Calculated properties

[DFT-PBEsol] ordered LiBa0.5Ca0.5Sb in P-3m1: formation energy = -0.97 eV per atom
[DFT-HSE06] LaPdSb in F-43m: formation energy = -1.38 eV per atom
[DFT-r2SCAN] ordered Mg0.25Zn0.75GeO3 in C2: formation energy = -1.89 eV per atom
[DFT-r2SCAN] Ba2CdSeO6 in Fm-3m: formation energy = -1.91 eV per atom
[DFT-r2SCAN] Ca3PF3 in P21/m: formation energy = -3.06 eV per atom
[DFT-HSE06] Ta2TiVSi4 in Pmm2: formation energy = -0.38 eV per atom
[TPSS] RbYSe2 in R3m (remark: doubtful: it includes the strain energy of another functional's geometry): formation energy = -1.84 eV per atom
[DFT-r2SCAN] Rb3CdH5 in I4/mcm: formation energy = -0.25 eV per atom